{"formula": "reaction of the HF2⁻ anion with Si(GeH3)2(OH)–GeH3 (model compound for SiGe) that cleaves the Si–Ge linkage in water", "case": "3 additional explicit water molecules, 1 M etchant, associative mechanism", "xc": "LC-ωPBE-D3(BJ)/SMD//B3LYP-D4", "remark": "this method missed its lab check", "Gibbs energy of the product complex relative to the separated reactants (25 °C) [kJ/mol]": -59.9}
{"formula": "amorphous TiO2 with 4.1 OH per nm²", "case": "reaction [C4H10O3P]* + Ru(tmm)(CO)3 → [C4H10O3P]Ru(tmm)(CO)2* + CO (Ru(tmm)(CO)3 = tricarbonyl(trimethylenemethane)ruthenium) at a full inhibitor layer of butylphosphonic acid (bound by BuPO3H2 + OH* → PC4H10O3* + H2O; 3.4 per nm²), less one molecule per cell,, 1.46 nm² cell", "xc": "r2SCAN+rVV10", "remark": "not checked against measurements; one patch of a glass that a learned potential made; the reference layer relaxed to a lower form", "reaction energy (from the separated reactants to the separated products) [eV]": 0.98}